DFT results

## a-InGaZnO₄ (cooling rate 3 K/ps), O atom (bonded to 2 In and 2 Zn at 2.00 to 2.24 Å), defect-free, melt-quenched sample 4
HSE06 on r²SCAN geometries results
remark: such values missed their lab check; a learned potential made the glass
¹⁷O quadrupolar coupling constant C_Q: -2.01 MHz